Computed values

crystal	space group	method	remark	formation energy [eV per atom]
BaZnGa2Cd	I-4m2	SOGGA	-	-0.34
CrBrI2	Amm2	rVV10	not the ground state	-0.84
ScGe2	Cmcm	GAM	doubtful: it relaxed to a cell whose proportions differ from the given one's by over 8%	-0.45
Cr2GaN	R3m	GGA-PBEsol	-	-0.41
CrRhPtPd	P4mm	HSE06 hybrid DFT	doubtful: it includes the strain energy of another functional's geometry	-0.25
ordered RuAs1.5P0.5	Pm	r2SCAN meta-GGA	-	-0.51
NbIrCuAl	P-43m	rSCAN	doubtful: it includes the strain energy of another functional's geometry	-0.43
Au2Bi2ZrO4Se2	I4/mmm	r2SCAN+D3(BJ)	-	-1.42
Al4N3P	Cm	RPA@r2SCAN	-	-1.12
Li2PdIn	F-43m	WC	-	-0.50
InCo4NiSe8	F-43m	PET-OMat-S (machine-learned potential)	-	-0.30
AuNiO2	C2/c	AM05	doubtful: it includes the strain energy of another functional's geometry	-0.46